{"compound": "gas-phase reaction Os(PF3)5 → Os(PF3)4 + PF3", "method": "a collision-limit estimate on ωB97M-V//PBE0-D3(BJ)", "remark": "not checked against measurements", "upper-limit estimate of log10(k_∞ / s⁻¹) at T = 200 °C": -4.8, "upper-limit estimate of log10(k_∞ / s⁻¹) at T = 300 °C": -0.5, "upper-limit estimate of log10(k_∞ / s⁻¹) at T = 400 °C": 2.4}
{"compound": "gas-phase reaction SnF4(SMe2) → SnF4 + Me2S", "method": "a collision-limit estimate on PBE0-D3(BJ)", "remark": "not checked against measurements", "upper-limit estimate of log10(k_∞ / s⁻¹) at T = 200 °C": 7.0, "upper-limit estimate of log10(k_∞ / s⁻¹) at T = 300 °C": 8.9, "upper-limit estimate of log10(k_∞ / s⁻¹) at T = 400 °C": 10.2}
{"compound": "the gas-phase reaction BiMe2(SiMe3) → BiMe2 + SiMe3", "method": "a collision-limit estimate on r2SCAN-D4//PBE0-D3(BJ)", "remark": "not checked against measurements", "upper-limit estimate of log10(k_∞ / s⁻¹) at T = 200 °C": -4.3, "upper-limit estimate of log10(k_∞ / s⁻¹) at T = 300 °C": -0.3, "upper-limit estimate of log10(k_∞ / s⁻¹) at T = 400 °C": 2.5}
{"compound": "gas-phase reaction HfMe → Hf + Me", "method": "a collision-limit estimate on PBE0-D3(BJ)", "remark": "not checked against measurements; spin-orbit coupling is treated only roughly", "upper-limit estimate of log10(k_∞ / s⁻¹) at T = 200 °C": -13.5, "upper-limit estimate of log10(k_∞ / s⁻¹) at T = 300 °C": -8.5, "upper-limit estimate of log10(k_∞ / s⁻¹) at T = 400 °C": -4.9}
{"compound": "gas-phase reaction CrO2(OEt)2 → CrO2(OEt) + OEt", "method": "a collision-limit estimate on ωB97M-V//PBE0-D3(BJ)", "remark": "not checked against measurements; unsure, as CCSD(T) disagrees", "upper-limit estimate of log10(k_∞ / s⁻¹) at T = 200 °C": -8.9, "upper-limit estimate of log10(k_∞ / s⁻¹) at T = 300 °C": -3.7, "upper-limit estimate of log10(k_∞ / s⁻¹) at T = 400 °C": 0.0}
{"compound": "gas-phase reaction ZrCl3(StBu) → ZrCl3 + StBu", "method": "a collision-limit estimate on ωB97M(2)//PBE0-D3(BJ)", "remark": "not checked against measurements", "upper-limit estimate of log10(k_∞ / s⁻¹) at T = 200 °C": -19.9, "upper-limit estimate of log10(k_∞ / s⁻¹) at T = 300 °C": -13.1, "upper-limit estimate of log10(k_∞ / s⁻¹) at T = 400 °C": -8.3}
{"compound": "gas-phase reaction AuCl(PF3) → AuCl + PF3", "method": "a collision-limit estimate on CCSD(T)//PBE0-D3(BJ)", "remark": "not checked against measurements", "upper-limit estimate of log10(k_∞ / s⁻¹) at T = 200 °C": -6.7, "upper-limit estimate of log10(k_∞ / s⁻¹) at T = 300 °C": -2.3, "upper-limit estimate of log10(k_∞ / s⁻¹) at T = 400 °C": 0.7}
{"compound": "the gas-phase reaction AsMe2(tBu) → AsMe2 + tBu", "method": "a collision-limit estimate on CCSD(T)//PBE0-D3(BJ)", "remark": "not checked against measurements", "upper-limit estimate of log10(k_∞ / s⁻¹) at T = 200 °C": -7.2, "upper-limit estimate of log10(k_∞ / s⁻¹) at T = 300 °C": -2.5, "upper-limit estimate of log10(k_∞ / s⁻¹) at T = 400 °C": 0.9}
{"compound": "gas-phase reaction AlH3(CO) → AlH3 + CO", "method": "a collision-limit estimate on CCSD(T)//PBE0-D3(BJ)", "remark": "not checked against measurements", "upper-limit estimate of log10(k_∞ / s⁻¹) at T = 200 °C": 11.9, "upper-limit estimate of log10(k_∞ / s⁻¹) at T = 300 °C": 12.6, "upper-limit estimate of log10(k_∞ / s⁻¹) at T = 400 °C": 13.1}
{"compound": "gas-phase reaction SiCl3(NMe2) → SiCl2(NMe2) + Cl", "method": "a collision-limit estimate on r2SCAN-D4//PBE0-D3(BJ)", "remark": "not checked against measurements", "upper-limit estimate of log10(k_∞ / s⁻¹) at T = 200 °C": -31.9, "upper-limit estimate of log10(k_∞ / s⁻¹) at T = 300 °C": -23.4, "upper-limit estimate of log10(k_∞ / s⁻¹) at T = 400 °C": -17.3}
{"compound": "gas-phase reaction GeCl2(NH3) → GeCl2 + NH3", "method": "a collision-limit estimate on PBE0-D3(BJ)", "remark": "not checked against measurements", "upper-limit estimate of log10(k_∞ / s⁻¹) at T = 200 °C": 7.3, "upper-limit estimate of log10(k_∞ / s⁻¹) at T = 300 °C": 9.0, "upper-limit estimate of log10(k_∞ / s⁻¹) at T = 400 °C": 10.1}
{"compound": "gas-phase reaction ReCp(C2Me2)(CO)2 → ReCp(CO)2 + butyne", "system": "C2Me2: 2-butyne, butyne: 2-butyne", "method": "a collision-limit estimate on r2SCAN-D4//PBE0-D3(BJ)", "remark": "not checked against measurements", "upper-limit estimate of log10(k_∞ / s⁻¹) at T = 200 °C": -4.6, "upper-limit estimate of log10(k_∞ / s⁻¹) at T = 300 °C": -0.5, "upper-limit estimate of log10(k_∞ / s⁻¹) at T = 400 °C": 2.3}